Calculated properties

| Crystal | Symmetry | System | Method | Semilocal ionisation potential IP = E_vac − EV [eV] | Semilocal EA [eV] |
|---|---|---|---|---|---|
| ZrGe2O6 | P42/mnm | (101) surface | r2SCAN+rVV10 | 7.79 | 4.56 |
| Ba5Nb4O15 | P-3m1, no. 164 | (0001) slab | DFT-r2SCAN | 5.17 | 1.96 |